Calculated properties

Within r2SCAN meta-GGA, the (010) facet of HfNb4C3NH (No. 8) (remark: on (010), N next to Hf and Nb, H to C) is found to have an E_ads(dissociated NH3, adjacent fragments, r2SCAN) of -0.60 eV.

The (111) facet of CaB6 (No. 221) was studied in r2SCAN meta-GGA (remark: on (111), N next to B and Ca, H to B), where its E_ads(dissociated NH3, adjacent fragments, r2SCAN) equals -1.43 eV.

Within r2SCAN meta-GGA, the (10-14) facet of CaHfN2 (No. 166) (remark: on (10−14), N next to Ca, H to N) is found to have an E_ads(dissociated NH3, adjacent fragments, r2SCAN) of -0.92 eV.

The (100) facet of Ca3VAs3 (No. 62) was studied in r2SCAN meta-GGA (remark: on (100), N next to Ca, H to As), where its E_ads(dissociated NH3, adjacent fragments, r2SCAN) equals -0.26 eV.